Computed values

Crystal  Symmetry  Case  Method  Remark  Result
Hg1 Na2 S4 Si1  I-42m  under uniaxial strain of -3% in the [110] direction  DFT (LDA)  -  energy relative to the unstrained structure 4.551 meV atom⁻¹; uniaxial stress (tension positive) -2.011 GPa
Cd2 Hg2 Se1 Te3  P3m1  -  Stillinger-Weber (force field)  -  frequency of the lowest Γ-point optical mode (negative values denote imaginary frequencies) 29.60 cm^-1
Cd1 Se2 Zn1  R3m  biaxially strained by -2% in the (0001) plane  SevenNet-l3i5 (machine-learned potential)  -  energy relative to the unstrained structure 5.654 meV atom⁻¹; average in-plane stress (tensile positive) -1.713 GPa
Pb6SSe3Te2  Pmm2  -  SevenNet-0 (machine-learned potential)  without LO-TO splitting  maximum zone-center phonon frequency (no LO-TO splitting) 164 cm^-1
Br2 Cl4 Pd1 Se2  P-1  under 4 GPa  r²SCAN+rVV10  -  calculated Eg 1.5 eV
CuHg2GaS4  I-4  -  DFT-r2SCAN  without LO-TO splitting  maximum zone-center phonon frequency (no LO-TO splitting) 338 cm^-1
Fr1 In1 S2  C2/c  -  DFT-r2SCAN  -  volume 36 Å³ per atom
Mg3Hg3S4Se2  P4mm  -  DFT-r2SCAN  -  density of states within about 0.4 eV of the Fermi energy 0.202 states/eV per atom